Calculations on a single Mg atom adsorbed at a close-packed step of Mo(110) with transition-state theory on RPBE with r2SCAN+rVV10's prefactor (remark: the same calculation in r2SCAN+rVV10 missed its lab check on barriers) yield a per-path rate constant for adatom hopping on the terrace at 25 °C of 2.9e+09 s⁻¹, a per-path rate constant for adatom hopping on the terrace at 100 °C of 1.1e+10 s⁻¹, a per-path rate constant for adatom hopping on the terrace at 250 °C of 5.6e+10 s⁻¹ and a per-path rate constant for adatom hopping on the terrace at 400 °C of 1.3e+11 s⁻¹.
Calculations on a single adatom of Ti at a step of type A (square microfacet) on Ru(0001) with transition-state theory on PBEsol (remark: the same calculation in r2SCAN+rVV10 missed its lab check on barriers) yield a per-path rate constant for adatom hopping on the terrace at 25 °C of 6.6e+06 s⁻¹, a per-path rate constant for adatom hopping on the terrace at 100 °C of 9.7e+07 s⁻¹, a per-path rate constant for adatom hopping on the terrace at 250 °C of 2.1e+09 s⁻¹ and a per-path rate constant for adatom hopping on the terrace at 400 °C of 1.1e+10 s⁻¹.
Calculations on a single W atom adsorbed at a close-packed step of Ag(100) with transition-state theory on r2SCAN+rVV10 (remark: this method missed its lab check on barriers; the adatom is metastable, as it's lower once it enters or rearranges the surface; the prefactor is assumed, and may be tenfold off) yield a per-path rate constant for adatom hopping on the terrace at 25 °C of 16000 s⁻¹, a per-path rate constant for adatom hopping on the terrace at 100 °C of 680000 s⁻¹, a per-path rate constant for adatom hopping on the terrace at 250 °C of 5e+07 s⁻¹ and a per-path rate constant for adatom hopping on the terrace at 400 °C of 5.4e+08 s⁻¹.
Calculations on a single Rh adatom at a B step (with a triangular microfacet), with Sn in every second site of its edge, of Rh(111) with transition-state theory on RPBE with PBEsol's prefactor (remark: the same calculation in r2SCAN+rVV10 missed its lab check on barriers; the adatom is metastable, as it's lower once it enters or rearranges the surface; the added element's arrangement is assumed; only a scale, as the barrier is under 3 kT) yield a per-path rate constant for adatom hopping on the terrace at 400 °C of 1.2e+11 s⁻¹.